Computed values

crystal & space group & method & result \\
\hline
GdCuO$_{2}$ (gadolinium copper oxide) & R$\bar{3}$m & r2SCAN + spin-orbit coupling & magnetocrystalline anisotropy energy per unit volume 0.37 MJ/m³; E$_{MAE}$ 0.15 meV per magnetic atom \\
Hf$_{6}$FeIn$_{2}$ intermetallic & P$\bar{6}$2m & r2SCAN + spin-orbit coupling & magnetocrystalline anisotropy energy per unit volume 0.56 MJ/m³; E$_{MAE}$ 0.66 meV per magnetic atom \\
Zr$_{2}$TiNb intermetallic & P4/mmm & r2SCAN + spin-orbit coupling & magnetocrystalline anisotropy energy per unit volume -0.085 MJ/m³; E$_{MAE}$ -0.022 meV per magnetic atom \\
ordered Zr$_{0.75}$Ti$_{0.25}$Co$_{2}$ & R3m & r2SCAN + spin-orbit coupling & magnetocrystalline anisotropy energy per unit volume 0.075 MJ/m³; E$_{MAE}$ 0.0095 meV per magnetic atom; anisotropy field 0.33 T; hardness parameter κ 0.53; upper limit of the energy product 66 kJ/m³ \\
Ca$_{2}$Cr$_{2}$N$_{3}$ (calcium chromium nitride) & C2/m & r2SCAN + spin-orbit coupling & magnetocrystalline anisotropy energy per unit volume 0.10 MJ/m³; E$_{MAE}$ 0.029 meV per magnetic atom \\
TaMnPt$_{2}$ intermetallic & P4/mmm & r2SCAN + spin-orbit coupling & magnetocrystalline anisotropy energy per unit volume -0.81 MJ/m³; E$_{MAE}$ -0.30 meV per magnetic atom \\
Ba3GdInS6 & R-3c & r2SCAN + spin-orbit coupling & magnetocrystalline anisotropy energy per unit volume -0.16 MJ/m³; E$_{MAE}$ -0.30 meV per magnetic atom \\
Hf$_{3}$Co$_{8}$In intermetallic & P3m1 & r2SCAN + spin-orbit coupling & magnetocrystalline anisotropy energy per unit volume -0.46 MJ/m³; E$_{MAE}$ -0.058 meV per magnetic atom \\
La$_{6}$MnTe$_{2}$ (lanthanum manganese telluride) & P$\bar{6}$2m & r2SCAN + spin-orbit coupling & magnetocrystalline anisotropy energy per unit volume 0.041 MJ/m³; E$_{MAE}$ 0.074 meV per magnetic atom \\
FeNiRh$_{4}$Ga$_{2}$ intermetallic & P4/mmm & r2SCAN + spin-orbit coupling & magnetocrystalline anisotropy energy per unit volume 0.68 MJ/m³; E$_{MAE}$ 0.22 meV per magnetic atom; anisotropy field 2.4 T; hardness parameter κ 1.31; upper limit of the energy product 100 kJ/m³ \\
YCo$_{4}$Ge$_{2}$ (yttrium cobalt germanide) & P4$_{2}$/mnm & r2SCAN + spin-orbit coupling & magnetocrystalline anisotropy energy per unit volume 1.67 MJ/m³; E$_{MAE}$ 0.26 meV per magnetic atom; anisotropy field 5.8 T; hardness parameter κ 2.02; upper limit of the energy product 102 kJ/m³ \\
Fe5Sn & P-3m1 & r2SCAN + spin-orbit coupling & magnetocrystalline anisotropy energy per unit volume 1.37 MJ/m³; E$_{MAE}$ 0.14 meV per magnetic atom; anisotropy field 1.8 T; hardness parameter κ 0.68; upper limit of the energy product 750 kJ/m³ \\